DFT results

We ran LDA on NbRhCo2Ni2 in Imm2 and found that its near-Fermi-level density of states (DOS, window half-width ≈ 0.4 eV) is 1.462 states/eV per atom, its spin polarization around the Fermi energy is -20.65 % and its maximum local spin moment is 0.660 μ_B.

When the Fe-In compound FeIn₂ in Fmmm, #69 (on the lattice of FeSn2) is calculated with PBEsol, the near-Fermi-level density of states (DOS, window half-width ≈ 0.4 eV) is 0.720 states/eV per atom, the max. Γ phonon freq. (computed cell) is 237.5 1/cm and the maximum local spin moment is 1.901 μ_B.

When CTiV in P3m1 (1 + 1 superlattice) is calculated with PBEsol, the near-Fermi-level density of states (DOS, window half-width ≈ 0.4 eV) is 0.868 states/eV per atom, the max. Γ phonon freq. (computed cell) is 660.5 1/cm, the Drude plasma energy ħω_p averaged over directions is 4.073 eV, the ωp (basal plane) is 4.205 eV, the unscreened plasma frequency along c is 3.794 eV and the product of resistivity and electron mean free path, averaged over directions is 7.497 10⁻¹⁶ Ω m².

We ran r²SCAN on the Ca-La-Pd-Pt compound Ca₂La₄Pd₅Pt in I4/mmm, #139 and found that its near-Fermi-level density of states (DOS, window half-width ≈ 0.4 eV) is 0.556 states/eV per atom, its max. Γ phonon freq. (computed cell) is 192.1 1/cm and its ΔE_mix vs. P4/mmm CaLa₂Pd₃ and P4/mmm CaLa₂Pt₃ is -6.397 meV atom⁻¹.

When Sn7Pb in P-43m is calculated with HSE06, the near-Fermi-level density of states (DOS, window half-width ≈ 0.4 eV) is 0.071 states/eV per atom, the G_VRH is 23.87 GPa, the E_Hill is 59.95 GPa, the max. Γ phonon freq. (computed cell) is 185.6 1/cm, the enthalpy of mixing ΔH_mix with respect to pure Fd3̄m tin and Fd3̄m lead is 14.71 meV atom⁻¹ and the Poisson's ratio (Hill) is 0.256.

When Mg3Sn3S2Se4 in P-3m1 is calculated with WC, the near-Fermi-level density of states (DOS, window half-width ≈ 0.4 eV) is 0.113 states/eV per atom.

When Au in Im-3m is calculated with rMS-RPBEl, the near-Fermi-level density of states (DOS, window half-width ≈ 0.4 eV) is 0.278 states/eV per atom.

We ran r²SCAN on ordered SrZn₀.₅Cd₁.₅AlSi in C2, #5 and found that its near-Fermi-level density of states (DOS, window half-width ≈ 0.4 eV) is 0.231 states/eV per atom.

We ran HSE06 on the Pd-Ga compound PdGa in Pm3̄m, #221 and found that its near-Fermi-level density of states (DOS, window half-width ≈ 0.4 eV) is 0.303 states/eV per atom and its max. Γ phonon freq. (computed cell) is 184.7 1/cm.

We ran r²SCAN on the Ti-Mo-Cu-Ni compound Ti₃MoCuNi in I4/mmm, #139 (-1% biaxial strain in the (110) plane) and found that its near-Fermi-level density of states (DOS, window half-width ≈ 0.4 eV) is 1.035 states/eV per atom, its strain energy Es is 1.612 meV atom⁻¹ and its avg. in-plane stress (+ = tension) is -1.834 GPa.

We ran LDA (VWN) on B2 CoAl in Pm3̄m, #221 and found that its near-Fermi-level density of states (DOS, window half-width ≈ 0.4 eV) is 0.508 states/eV per atom.

We ran r²SCAN on the Nb-Pd compound NbPd₂ in Fmmm, #69 and found that its near-Fermi-level density of states (DOS, window half-width ≈ 0.4 eV) is 0.606 states/eV per atom.

When mercury bismuth antimonide (HgBiSb) in P3m1, #156 is calculated with AM05, the near-Fermi-level density of states (DOS, window half-width ≈ 0.4 eV) is 0.394 states/eV per atom, the max. Γ phonon freq. (computed cell) is 126.7 1/cm and the ΔE_mix vs. P3̄m1 HgSb₂ and P3̄m1 HgBi₂ is -0.643 meV atom⁻¹.

We ran PBEsol+D3(BJ) on Pb3Hg5S6Se2 in P3m1 and found that its near-Fermi-level density of states (DOS, window half-width ≈ 0.4 eV) is 0.154 states/eV per atom.

We ran r²SCAN on GePb₂ in P3m1, #156 and found that its near-Fermi-level density of states (DOS, window half-width ≈ 0.4 eV) is 0.262 states/eV per atom.

We ran r²SCAN on hafnium chromium nitride (Hf₂CrN) in P3̄m1, #164 and found that its near-Fermi-level density of states (DOS, window half-width ≈ 0.4 eV) is 0.544 states/eV per atom and its maximum local spin moment is 3.152 μ_B.